HSE gives the Zr–Y complex (ZrAl–YAl) in wurtzite aluminum nitride in P63mc (charge -1, spin 1, about Cs symmetry, nucleus: Al with 4 N at 1.80 to 1.92 Å, 3.23 Å from the atom with the most spin, mean of 2 alike) (remark: sensitive to the k-mesh; the isotropic part lacks core polarization) an a_iso(²⁷Al) of 9.19 MHz and a ²⁷Al dipolar hyperfine coupling b (A∥ = a_iso + 2b) of 0.60 MHz. HSE predicts that Mn at the Al position (MnAl) in alpha-alumina in R-3c (charge -1, spin 5/2, about C3 symmetry, nucleus: Al with 6 O at 1.85 to 1.99 Å, 3.41 Å from the atom with the most spin, mean of 3 alike) (remark: the isotropic part lacks core polarization) has an a_iso(²⁷Al) of 1.57 MHz and a ²⁷Al dipolar hyperfine coupling b (A∥ = a_iso + 2b) of 0.56 MHz.